Simulation summary

crystal	symmetry	functional	peak center of the strongest Raman line [cm⁻¹]	percentage of the total Raman spectral area in the strongest line	Raman efficiency dS/dΩ of the most intense line [×10⁻⁹ per cm per sr]	total Raman scattering efficiency [×10⁻⁹ per cm per sr]	⟨ε_∞⟩	experimental value
Zn4BeS5	I-4m2	r2SCAN meta-GGA	155	28	49	170	5.34	-
LiBeSb	P63mc	r2SCAN meta-GGA	375	74	2900	4000	11.73	-
orthorhombic perovskite RhNdO3	-	r2SCAN meta-GGA	320	23	1000	4600	9.13	-
tetragonal TaON	I41md	r2SCAN meta-GGA	696	33	2200	6900	6.69	-
rhombohedral Tl3AsS3	R3m	r2SCAN+rVV10 and r2SCAN	355	28	3600	13000	8.96	-
monoclinic lithium nitride (LiN3)	C2/m	r2SCAN meta-GGA	115	45	410	930	2.76	-
RuPS	P21/c	r2SCAN meta-GGA	272	28	11000	39000	17.03	-
LiH2PO3	Pna21	r2SCAN meta-GGA	2505	24	63	270	2.33	-
monoclinic GeAsSe	C2/m	r2SCAN+rVV10 and r2SCAN	207	38	23000	61000	10.56	-
orthorhombic rubidium copper vanadium sulfide (RbCu2VS4)	Ama2	r2SCAN meta-GGA	401	35	1800	5100	5.40	-
orthorhombic barium indium telluride (BaIn2Te4)	Cccm	r2SCAN+rVV10 and r2SCAN	131	53	13000	26000	7.47	-
Rb2Bi2(SeO3)3F2	Cm	r2SCAN meta-GGA	816	8	85	1000	3.56	-
cubic lithium niobium oxide (Li3NbO4)	I-43m	r2SCAN meta-GGA	827	36	240	670	3.70	-
monoclinic Ga2Ge2O7	P21/c	r2SCAN meta-GGA	350	20	64	320	3.35	-
wurtzite-stannite MgCu2SiSe4	-	r2SCAN meta-GGA	216	46	3500	7500	7.04	-
orthorhombic lanthanum magnesium tantalum nitride (LaMg2TaN4)	Pmn21	r2SCAN meta-GGA	823	14	140	1000	5.42	-
rhombohedral zinc indium gallium oxide (ZnInGaO4)	R3m	r2SCAN meta-GGA	595	46	40	86	4.08	ZnInGaO4 (phase not stated): electronic permittivity 3.6
monoclinic ScCuAs2O7	C2	r2SCAN meta-GGA	441	16	1800	11000	4.21	-
zavaritskite (BiOF)	-	r2SCAN meta-GGA	169	69	390	570	4.57	-
cubic lithium copper antimonide (Li2CuSb)	F-43m	r2SCAN meta-GGA	360	50	4100	8200	14.66	-
orthorhombic Al2GeO4F2	Pnma	r2SCAN meta-GGA	876	36	48	130	2.75	-
orthorhombic MgP6N12H4	Cmce	r2SCAN meta-GGA	3382	21	110	550	3.81	-
elpasolite BiNaCs2Cl6	-	r2SCAN+rVV10 and r2SCAN	108	83	580	710	2.97	-
orthorhombic Al5Sb3Se3	Pmm2	r2SCAN+rVV10 and r2SCAN	93	55	2500	4500	7.40	-